* alpha-quartz SiO2 (P3221, no. 154), defect pair of silicon-site aluminum and an oxygen vacancy defect, total magnetization (μB): 0 for q = +1, 1 for q = 0, metastable minimum for q = 0: DFT-HSE06 (remark: one charge is never the lowest (negative U); one vibration describes it poorly; from an extrapolated curve; such barriers missed their lab check, and real ones can be far lower) classical barrier for electron capture at charge state +1 (configuration-coordinate diagram) 0.01 eV, nonradiative electron capture barrier in the Marcus approximation, charge state +1 before capture 0.01 eV, Marcus barrier for hole capture in charge state 0 2.16 eV
* P-4m2 Si3Ge with 0.521% of the Si atoms replaced by P (1.9×10²⁰ cm⁻³), ordered alloy, periodic neutral dopants, site beside 4 Si, r2SCAN lattice of the undoped material, site symmetry -42m, SOC not included: DFT-r2SCAN (remark: the same calculation in HSE06 missed its lab check; another form is close in energy, and other methods may prefer it; the sampled k-points may miss some valleys) electron effective mass from the plasma frequency (undoped host in jellium, same n) 0.451 m_0, bare plasma frequency ωp of the dopant-free host with equally many electrons in jellium 0.759 eV
* Ni3Si (Pm-3m), dissolved Au, rich limits set by the pure elements or spontaneous vacancies, ignoring other compounds: PBEsol on r2SCAN geometries (remark: the same calculation in r2SCAN missed its lab check; this route is in doubt) Q (V_Ni mechanism, equilibrium, Ni-rich, from the most stable site) 2.84 eV, Si-rich equilibrium activation enthalpy of diffusion via V_Ni, with its most stable site as the zero of energy 1.93 eV
* w-AlN, defect pair of nitrogen-site carbon and aluminum-site zinc, most stable geometry for each charge state: DFT-HSE06 (remark: the spin is unsure; not checked against measurements) minimum principal component of the elastic dipole tensor for q = 0 (positive = expansive) 3.4 eV, intermediate eigenvalue of the elastic dipole tensor in charge state 0 (positive for lattice expansion) 13.0 eV, highest principal component of the elastic dipole tensor, P_max (charge state 0, positive for expansion of the host) 13.0 eV
* Mg on Ga's site with added H near the interface of Si3N4 on the polar faces of Al0.25Ga0.75N, within Al0.25Ga0.75N at 3.1 Å from interface 1, formed by Si3N4 and the metal-polar (0001) surface of Al0.25Ga0.75N: DFT-HSE06 (remark: one site in one model; its depth differs with its charge; not checked against measurements) hydrogen binding energy relative to the interstitial 5.8 Å inside Al0.25Ga0.75N, with the Fermi level at the valence band maximum of Al0.25Ga0.75N (positive if bound) 1.49 eV, energy to release H into an interstitial site 5.8 Å into Al0.25Ga0.75N, Fermi level mid-gap in Al0.25Ga0.75N 1.49 eV, binding energy (positive if bound) relative to interstitial H 5.8 Å into the Al0.25Ga0.75N, Fermi level at the CBM of Al0.25Ga0.75N 0.57 eV
* aqueous cleavage of the Ge-Ge bond of GeH2-Ge on an edge of a ten-atom cage cut from germanium and capped with H, as on a (100) face (a cluster model of germanium) by water, extra explicit H2O: 3, medium: pure water, mechanism: direct with no adduct: ωB97M-V/C-PCM//B3LYP-D4 (remark: this method missed its lab check; in ωB97M-V/SMD it lies below a neighboring minimum, so is no barrier from that side) Gibbs free energy of the second transition state (H transfer) relative to the separated reactants at 25 °C 156.2 kJ mol⁻¹
* tetragonal PbZr0.5Ti0.5O3(001) thin film (space group P4mm) with platinum (001) top and bottom electrodes shorted together, 16 cation planes thick, ending in (Zr,Ti)O2 below and PbO above, ordered alloy, fcc Pt strained to fit the film, abrupt single-domain model, polarized toward the top interface: RPBE on r2SCAN+rVV10 geometries (remark: the same calculation in HSE06 missed its lab check) EC − EF at the interface that the polarisation points away from 1.26 eV, electron barrier height for polarization directed toward the interface 1.03 eV, p-type SBH (polarization away from the interface) 1.23 eV, hole barrier Φh at the interface with positive bound polarization charge 1.46 eV
* O diffusion along the coincident-site Ir(111)/TaN(0001) heterointerface (N-terminated, WC-type TaN), 16:13 supercell match, relative rotation 13.9°, with the strain (2.7% and 2.7%) applied to TaN: DFT-PBEsol (remark: the same calculation in r2SCAN missed its lab check; an idealized interface; metastable, as the host can rebuild around the defect; some host atoms leave their sites in the lowest form) activation enthalpy of diffusion in the [-101] direction, including any defect formation enthalpy 1.84 eV, activation enthalpy of diffusion in the [1-21] direction, including any defect formation enthalpy 1.84 eV, activation energy in the easiest direction minus the bulk value -0.81 eV, activation energy in the easiest direction minus the bulk value, plus the segregation energy -3.28 eV
* the reaction TiF4* + SiCl3* → TiF3* + SiCl3F* on Si/Ti-terminated Ti5Si3(0001): RPBE//rev-vdW-DF2 (remark: the program warned about an electronic state; the barrier may be too low, as DFT didn't follow the whole path; a much lower path may exist) activation energy relative to the separately adsorbed reactants 1.34 eV
* gas-phase oxidative addition RhCp + HBr → RhHCpBr: ωB97M-V//ωB97X-D3(BJ) (remark: this method missed its lab check on transition metals' reaction enthalpies) 298 K reaction enthalpy -192.0 kJ mol⁻¹, reaction Gibbs energy ΔrG at 100 °C and 1 bar -140.0 kJ mol⁻¹, reaction Gibbs energy ΔrG at 200 °C and 1 bar -125.5 kJ mol⁻¹, reaction Gibbs energy ΔrG at 300 °C and 1 bar -110.9 kJ mol⁻¹, reaction Gibbs energy ΔrG at 400 °C and 1 bar -96.3 kJ mol⁻¹
* single Ta atom on unsupported pristine monolayer hexagonal BN at 4% equibiaxial tensile strain: r2SCAN+rVV10 (remark: this method missed its lab check) binding strength at the deepest site, measured from the isolated atom (positive if bound) 1.12 eV, transition-state energy relative to the isolated atom, for passage through the sheet 1.82 eV, relative energy of the deepest site (zero: Ta atom in its bulk) 7.18 eV, energy of the penetration transition state referenced to bulk Ta 10.13 eV
* amorphous In-Ga-O with In:Ga = 1:1, O atom (bonded to 3 In and 1 Ga at 1.99 to 2.26 Å) (the higher in coupling of 2 such), non-defective cell, melt-quench realization 6: LAK on r2SCAN geometries (remark: such values missed their lab check; a learned potential made the glass) ¹⁷O C_Q 1.33 MHz
* amorphous Ga-Zn-O with Ga:Zn = 1:2, Ga atom (bonded to 5 O; 3.71 Å from the defect) at interstitial H (charge -1; as a hydroxyl; nearest metals Zn at 2.5 Å, Ga at 2.5 Å, Zn at 2.6 Å, Ga at 2.7 Å and Zn at 2.8 Å): DFT-r2SCAN (remark: such values missed their lab check; a learned potential made the glass; it may ionize in a larger cell; metals trap two of the electrons, and in HSE06 such forms are almost never as stable as charge +1; the sign means little, as η is near 1) ⁷¹Ga NMR quadrupolar coupling parameter C_Q 28.8 MHz, quadrupole asymmetry parameter η 0.95
* Hf on Al's site near the interface of amorphous HfO2 on amorphous Al2O3, 2.1 Å into the amorphous Al2O3 from interface 1, at a site bonded to 5 O, Fermi level at the VBM of amorphous HfO2, against hcp Hf and fcc Al: DFT-HSE06 (remark: one site in one model; a hybrid's energy for a metal is a doubtful reference; not checked against measurements) formation energy of the +1 charge state -4.43 eV, formation energy of the 0 charge state 0.97 eV
* •N≡Ga3 dangling bond with an added F, near the interface of Si3N4 on polar-face GaN, 1.1 Å inside GaN from interface 2, Si3N4/GaN on the (000-1) N face: HISS (remark: one site in one model; shallow levels aren't counted; a lower structure may be missing; the passivant doesn't stay bonded at the defect; the defect moves or rebonds away from this site) equilibrium charge state with EF = E_VBM of GaN 0.00 e, stable charge state for the Fermi level at the GaN conduction band minimum -2 e
* ZrN (Fm-3m), S trapped at a vacancy of Zr, S next to 1 N: r2SCAN+rVV10 on rescaled r2SCAN geometries (remark: not checked against measurements; the lowest interstitial has a host atom off its site, which may take a high barrier to reach; in the undisturbed crystal it would dissolve less, bind to vacancies much more strongly and perhaps move faster; the small cell strains the interstitial, raising its energy) Eb of interstitial S to the vacancy (no ZPE, Eb > 0 for attraction) 1.93 eV, Eb(S–vacancy) for interstitial S (positive = bound, incl. r²SCAN ZPE) 1.95 eV
* amorphous InGaZnO4 (cooled at 3 K/ps), O atom (bonded to 2 In and 1 Ga; 3.96 Å from the defect) at an O vacancy with one H 2.2 Å away (charge -1; as H on metal; the missing O was bonded to 2 Ga and 1 Zn; the metals nearest to the vacant site are Ga at 1.6 Å, Ga at 1.6 Å, Zn at 2.1 Å, Ga at 3.2 Å and Zn at 3.4 Å): DFT-r2SCAN (remark: such values missed their lab check; a learned potential made the glass; metals trap two of the electrons, and in HSE06 such forms are almost never as stable as charge +1) ¹⁷O C_Q 5.71 MHz, quadrupole asymmetry parameter η 0.31
* β-Si3N4(10-10) with NH2 and NH coverages of 4.5 and 4.5 nm⁻², etch step (*N)3Si(NH2) + HCl(g) → (*N)3SiCl + NH3(g) (HCl replacing NH2), 1.32 nm² surface cell: HSE06-D3(BJ)//r2SCAN+rVV10 (remark: r2SCAN+rVV10 missed its lab check on barriers; a higher saddle may lie on the way; a lower path may exist; the saddle covers only a later part of the step; the saddle covers only part of the step) ΔE‡_rev (adsorbed products → TS) 0.62 eV
* Zn on Si's site near the interface of amorphous SiO2 on amorphous InGaZnO4 (model 2), 1.9 Å from interface 2 in a-SiO2, coordinated by 4 O: DFT-r2SCAN (remark: one site in one model; includes a wider rearrangement of the stack; involves a charge at which the stack's own anions bond to each other; not converged with the cell's size; the same calculation in HSE06 missed its lab check) effective correlation energy U (negative for negative-U behavior), charge state -1 0.08 eV
* gaseous GaMe2(OH), name: hydroxodimethylgallium: binary-encounter-Bethe (BEB) theory on G0W0 levels//ωB97X-D3(BJ) (remark: this method missed its lab check) maximum total ionisation cross section by electron impact 11.5 Å²
* diamond cubic Si, defect pair of platinum on a lattice site and interstitial carbon, total magnetization (μB): 0 for q = 0, 1 for q = -1, metastable minimum for q = -1: DFT-r2SCAN (remark: the same atoms are lower as another defect; the spin is unsure; this method missed its lab check) (0/−) CTL above the VBM 0.51 eV, (0/−) CTL below the CBM 0.27 eV
* Si0.5Ge0.5(100)-(2×1), with one H on each dimer atom, then modified (H replaced by Cl: 0.8 per nm²), recoil ejection of SiCl from the surface, kick along the outward normal to the group SiCl as a whole, which has 3 Si-Ge bonds to the surface and whose Si lies 1.94 Å below the highest atom, 1.22 nm² cell at 0 K, one trajectory after a recoil of 8.045 eV: r2SCAN molecular dynamics kinetic energy of the SiCl centre-of-mass motion normal to the surface after 10.32 fs 7.14 eV, kinetic energy of the SiCl centre-of-mass motion normal to the surface after 23.74 fs 4.92 eV, kinetic energy of the SiCl centre-of-mass motion normal to the surface after 36.56 fs 3.34 eV, kinetic energy of the SiCl centre-of-mass motion normal to the surface after 54.16 fs 2.33 eV, kinetic energy of the SiCl centre-of-mass motion normal to the surface after 73.96 fs 1.66 eV, kinetic energy of the SiCl centre-of-mass motion normal to the surface after 98.16 fs 1.14 eV
* non-crystalline In–Ga–Zn oxide with [In]:[Ga]:[Zn] = 1:4:1, Ga atom (bonded to 4 O; to 5 O without the defect; 2.32 Å from the defect) at an O vacancy (charge +2; the missing O was bonded to 2 Ga and 1 Zn; nearest metals Ga at 2.0 Å, Ga at 2.3 Å, Ga at 2.6 Å, Zn at 2.7 Å and In at 3.4 Å): HSE06 on r2SCAN geometries (remark: such values missed their lab check; a learned potential made the glass; includes a lasting rearrangement of the glass) ⁷¹Ga NMR quadrupolar coupling parameter C_Q 18.3 MHz
* single tantalum adatom at a close-packed step of Al(100): r2SCAN+rVV10 (remark: this method missed its lab check on barriers; the adatom is metastable, as it's lower once it enters or rearranges the surface; it may sink or react before it hops) migration barrier along the step bottom, by hopping 0.369 eV, barrier for adatom descent by rolling over the step edge, from the upper-edge site 2.077 eV, interlayer diffusion barrier by the exchange (push-out) mechanism, from the upper step edge 0.023 eV
* sphalerite (ZnS), interstitial chromium: DD-RSH-CAM (remark: a lower state may be missing; less sure for a partly filled d or f shell; this method missed its lab check) (2+/+) CTL above the VBM 1.76 eV, (2+/+) CTL below the CBM 2.34 eV
* polar orthorhombic (Pca21) Hf0.5Zr0.5O2 with Sr on 3.12% of the cation sites and compensating vacancies on 1.56% of the O sites, film orientation (001), biaxial strain -1%, one Zr16Hf15SrO63 SQS, switching path: uniform, polar ↔ spacer layer swap: HSE06 on r2SCAN+rVV10 geometries computed energy gap (at the transition state) 5.40 eV
* Sb substituting for Nb in amorphous Ni60Nb40, mean value over the sites sampled: DFT-r2SCAN (remark: a learned potential made the glass) Bader charge on the Sb atom -0.33 e, Bader volume of Sb 20.4 Å^3, Sb magmom 0 μB, nearest-neighbour distance from Sb 2.62 Å
* gaseous ZnMe2(PMe3), name: dimethyl(trimethylphosphine)zinc: binary-encounter-Bethe (BEB) theory on G0W0 levels//ωB97X-D3(BJ) (remark: not checked against measurements) electron energy at the peak of the ionisation cross section 75 eV
* gaseous S(NMe2)2, name: bis(dimethylamido)sulfur: G0W0@ωB97X-D3(BJ)//ωB97X-D3(BJ) binding energy of occupied level 1, counted from the highest, with levels of like energy grouped 8.4 eV, binding energy of occupied level 2, counted from the highest, with levels of like energy grouped 8.7 eV, binding energy of occupied level 3, counted from the highest, with levels of like energy grouped 9.5 eV, binding energy of occupied level 4, counted from the highest, with levels of like energy grouped 12.0 eV, binding energy of occupied level 5, counted from the highest, with levels of like energy grouped 13.3 eV, binding energy of occupied level 6, counted from the highest, with levels of like energy grouped 13.5 eV
* amorphous Ga-Zn-O with Ga:Zn = 1:5, O atom (neighbours Ga at 1.87 Å (which has 4 O), Zn at 1.96 Å (4 O), Zn at 2.02 Å (3 O), Zn at 2.26 Å (4 O); 2.62 Å from the defect) at an O vacancy (charge 0; the missing O was bonded to 1 Ga and 2 Zn; nearest metals Ga at 1.5 Å, Zn at 1.5 Å, Zn at 1.8 Å, Ga at 3.1 Å and Zn at 3.2 Å), broadening width 1 eV, energies corrected to reproduce the experimental peak in ZnO: r2SCAN with a full core hole (remark: such values missed their lab check; a learned potential made the glass) rising-edge energy at 0.25 Mb in the O K-edge absorption spectrum 532.32 eV, E_centroid (O K-edge XAS, 528–548 eV) 538.69 eV, O K-edge NEXAFS peak position (1st of 2) 533.9 eV, O K-edge absorption peak energy (2nd of 2 peaks) 542.2 eV
* the reaction AlH2(acac)* → AlH(acac)* + H* on Al-terminated Ni2Al3(10-11), acac: acetylacetonate: harmonic transition-state theory on rev-vdW-DF2 (remark: this method missed its lab check on barriers) common logarithm of the rate constant of the back reaction in s⁻¹ per site, at 300 °C and unit coverages 9.6, log10 of the reactive uptake coefficient per gas-surface collision at T = 300 °C 0.0
* 4H-SiC (P63mc), Ag on Si's site, 4H polytype, charge -1, spin 1, on the hexagonal site of Si, about C3v symmetry, nucleus: Si with 4 C at 1.81 to 1.90 Å, 3.31 Å from the atom with the most spin, mean of 3 alike: DD-PBE0 on HSE06 geometries ∫(ρ↑ − ρ↓) dV over the atom's Voronoi cell 0.006 electrons